Calculated properties

According to r2SCAN + Boltzmann transport with a constant relaxation time, trigonal strontium digermanide (r2SCAN-relaxed structure) (remark: this method missed its lab check on Hall coefficients for a constant mean free path; the mean Hall coefficient's sign depends on the scattering that is assumed; so anisotropic that a polycrystal's value can lie far from the mean) has an ordinary weak-field Hall coefficient at 295 K (negative if electron-like) (field along a) of 93.7 ×10⁻¹⁰ m³/C, an ordinary weak-field Hall coefficient at 295 K (negative if electron-like) (field along c) of 45.6 ×10⁻¹⁰ m³/C and an ordinary weak-field Hall coefficient at 295 K (negative if electron-like) (averaged over directions) of 77.7 ×10⁻¹⁰ m³/C.

According to r2SCAN + SOC + Boltzmann transport with a constant mean free path, Chevrel-phase TlMo6Se8 (r2SCAN-relaxed structure) (remark: the same calculation in r2SCAN missed its lab check; a component's sign depends on the scattering that is assumed) has an ordinary weak-field Hall coefficient at 295 K (negative if electron-like) (field along a) of 12.2 ×10⁻¹⁰ m³/C, an ordinary weak-field Hall coefficient at 295 K (negative if electron-like) (field along c) of -1.41 ×10⁻¹⁰ m³/C and an ordinary weak-field Hall coefficient at 295 K (negative if electron-like) (averaged over directions) of 7.65 ×10⁻¹⁰ m³/C.

At the LAK + Boltzmann transport with a constant mean free path level, Cu5Sn2S7 (No. 5) (r²SCAN geometry, b < c < a setting) (remark: the same calculation in r2SCAN missed its lab check) shows an ordinary weak-field Hall coefficient at 295 K (negative if electron-like) (averaged over directions) of 12.1 ×10⁻¹⁰ m³/C.

According to LAK + Boltzmann transport with a constant mean free path, Y3In5 (No. 63) (r²SCAN meta-GGA geometry, axes labelled c, a, b from longest to shortest) (remark: the same calculation in r2SCAN missed its lab check; the mean Hall coefficient's sign depends on the scattering that is assumed) has an ordinary weak-field Hall coefficient at 295 K (negative if electron-like) (field along a) of 0.699 ×10⁻¹⁰ m³/C, an ordinary weak-field Hall coefficient at 295 K (negative if electron-like) (field along b) of -1.34 ×10⁻¹⁰ m³/C, an ordinary weak-field Hall coefficient at 295 K (negative if electron-like) (field along c) of 0.106 ×10⁻¹⁰ m³/C and an ordinary weak-field Hall coefficient at 295 K (negative if electron-like) (averaged over directions) of -0.178 ×10⁻¹⁰ m³/C.

At the LAK + Boltzmann transport with a constant relaxation time level, D023 zirconium trialuminide (r2SCAN-relaxed structure) (remark: the same calculation in r2SCAN missed its lab check on Hall coefficients for a constant mean free path; a component's sign depends on the scattering that is assumed) shows an ordinary weak-field Hall coefficient at 295 K (negative if electron-like) (field along a) of -5.11 ×10⁻¹⁰ m³/C, an ordinary weak-field Hall coefficient at 295 K (negative if electron-like) (field along c) of -0.965 ×10⁻¹⁰ m³/C and an ordinary weak-field Hall coefficient at 295 K (negative if electron-like) (averaged over directions) of -3.73 ×10⁻¹⁰ m³/C.

According to LAK + Boltzmann transport with a constant relaxation time, CaPtGa (No. 62) (r²SCAN meta-GGA geometry, axes labelled c, a, b from longest to shortest) (remark: the same calculation in r2SCAN missed its lab check on Hall coefficients for a constant mean free path; the mean Hall coefficient's sign depends on the scattering that is assumed; so anisotropic that a polycrystal's value can lie far from the mean) has an ordinary weak-field Hall coefficient at 295 K (negative if electron-like) (field along a) of 1.92 ×10⁻¹⁰ m³/C, an ordinary weak-field Hall coefficient at 295 K (negative if electron-like) (field along b) of -0.352 ×10⁻¹⁰ m³/C, an ordinary weak-field Hall coefficient at 295 K (negative if electron-like) (field along c) of 0.935 ×10⁻¹⁰ m³/C and an ordinary weak-field Hall coefficient at 295 K (negative if electron-like) (averaged over directions) of 0.833 ×10⁻¹⁰ m³/C.

According to r2SCAN + SOC + Boltzmann transport with a constant mean free path, shandite-type Pd3Tl2S2 (r2SCAN-relaxed structure) (remark: the same calculation in r2SCAN missed its lab check; a component's sign depends on the scattering that is assumed) has an ordinary weak-field Hall coefficient at 295 K (negative if electron-like) (field along a) of -9.51 ×10⁻¹⁰ m³/C, an ordinary weak-field Hall coefficient at 295 K (negative if electron-like) (field along c) of -2.14 ×10⁻¹⁰ m³/C and an ordinary weak-field Hall coefficient at 295 K (negative if electron-like) (averaged over directions) of -7.05 ×10⁻¹⁰ m³/C.

At the LAK + Boltzmann transport with a constant relaxation time level, Zr5AlPb3 (No. 193) (r2SCAN-relaxed structure) (remark: the same calculation in r2SCAN missed its lab check on Hall coefficients for a constant mean free path; the mean Hall coefficient's sign depends on the scattering that is assumed; so anisotropic that a polycrystal's value can lie far from the mean) shows an ordinary weak-field Hall coefficient at 295 K (negative if electron-like) (field along a) of -1.31 ×10⁻¹⁰ m³/C, an ordinary weak-field Hall coefficient at 295 K (negative if electron-like) (field along c) of 2.18 ×10⁻¹⁰ m³/C and an ordinary weak-field Hall coefficient at 295 K (negative if electron-like) (averaged over directions) of -0.145 ×10⁻¹⁰ m³/C.

At the r2SCAN + Boltzmann transport with a constant relaxation time level, BaPd2P4 (I4/mmm) (r2SCAN structure) (remark: this method missed its lab check on Hall coefficients for a constant mean free path) shows an ordinary weak-field Hall coefficient at 295 K (negative if electron-like) (field along a) of 2.74 ×10⁻¹⁰ m³/C, an ordinary weak-field Hall coefficient at 295 K (negative if electron-like) (field along c) of 13.3 ×10⁻¹⁰ m³/C and an ordinary weak-field Hall coefficient at 295 K (negative if electron-like) (averaged over directions) of 6.25 ×10⁻¹⁰ m³/C.

According to LAK + Boltzmann transport with a constant mean free path, BaCu2Ga (No. 166) (r2SCAN-relaxed structure) (remark: the same calculation in r2SCAN missed its lab check; so anisotropic that a polycrystal's value can lie far from the mean) has an ordinary weak-field Hall coefficient at 295 K (negative if electron-like) (field along a) of 0.470 ×10⁻¹⁰ m³/C, an ordinary weak-field Hall coefficient at 295 K (negative if electron-like) (field along c) of 3.85 ×10⁻¹⁰ m³/C and an ordinary weak-field Hall coefficient at 295 K (negative if electron-like) (averaged over directions) of 1.60 ×10⁻¹⁰ m³/C.

According to r2SCAN + Boltzmann transport with a constant mean free path, NaPd3O4 (No. 223) (r2SCAN-relaxed structure) (remark: this method missed its lab check; the bands' parts of the mean Hall coefficient nearly cancel, so unequal scattering could change even its sign) has an ordinary weak-field Hall coefficient at 295 K (negative if electron-like) of 0.722 ×10⁻¹⁰ m³/C.

At the PBEsol + Boltzmann transport with a constant mean free path level, RuAl6 (No. 63) (r²SCAN meta-GGA geometry, axes labelled c, a, b from longest to shortest) (remark: the same calculation in r2SCAN missed its lab check; a component's sign depends on the scattering that is assumed; so anisotropic that a polycrystal's value can lie far from the mean) shows an ordinary weak-field Hall coefficient at 295 K (negative if electron-like) (field along a) of -1.01 ×10⁻¹⁰ m³/C, an ordinary weak-field Hall coefficient at 295 K (negative if electron-like) (field along b) of -0.592 ×10⁻¹⁰ m³/C, an ordinary weak-field Hall coefficient at 295 K (negative if electron-like) (field along c) of 9.50 ×10⁻¹⁰ m³/C and an ordinary weak-field Hall coefficient at 295 K (negative if electron-like) (averaged over directions) of 2.63 ×10⁻¹⁰ m³/C.

According to LAK + Boltzmann transport with a constant relaxation time, LaIn3 (No. 221) (r2SCAN-relaxed structure) (remark: the same calculation in r2SCAN missed its lab check on Hall coefficients for a constant mean free path; the mean Hall coefficient's sign depends on the scattering that is assumed) has an ordinary weak-field Hall coefficient at 295 K (negative if electron-like) of -3.50 ×10⁻¹⁰ m³/C.

At the r2SCAN + SOC + Boltzmann transport with a constant relaxation time level, cubic zirconium carbide (r2SCAN-relaxed structure) (remark: the same calculation in r2SCAN missed its lab check on Hall coefficients for a constant mean free path; the mean Hall coefficient's sign depends on the scattering that is assumed) shows an ordinary weak-field Hall coefficient at 295 K (negative if electron-like) of -1.15 ×10⁻¹⁰ m³/C.

At the LAK + Boltzmann transport with a constant mean free path level, rammelsbergite (nickel diarsenide) (r²SCAN geometry, c < a < b setting) (remark: the same calculation in r2SCAN missed its lab check; the mean Hall coefficient's sign depends on the scattering that is assumed) shows an ordinary weak-field Hall coefficient at 295 K (negative if electron-like) (field along a) of -1.30 ×10⁻¹⁰ m³/C, an ordinary weak-field Hall coefficient at 295 K (negative if electron-like) (field along b) of -0.746 ×10⁻¹⁰ m³/C, an ordinary weak-field Hall coefficient at 295 K (negative if electron-like) (field along c) of -7.88 ×10⁻¹⁰ m³/C and an ordinary weak-field Hall coefficient at 295 K (negative if electron-like) (averaged over directions) of -3.31 ×10⁻¹⁰ m³/C.

At the r2SCAN + SOC + Boltzmann transport with a constant mean free path level, Zr5Sn3Se (No. 193) (r2SCAN-relaxed structure) (remark: the same calculation in r2SCAN missed its lab check; the mean Hall coefficient's sign depends on the scattering that is assumed; so anisotropic that a polycrystal's value can lie far from the mean) shows an ordinary weak-field Hall coefficient at 295 K (negative if electron-like) (field along a) of 6.10 ×10⁻¹⁰ m³/C, an ordinary weak-field Hall coefficient at 295 K (negative if electron-like) (field along c) of -5.80 ×10⁻¹⁰ m³/C and an ordinary weak-field Hall coefficient at 295 K (negative if electron-like) (averaged over directions) of 2.13 ×10⁻¹⁰ m³/C.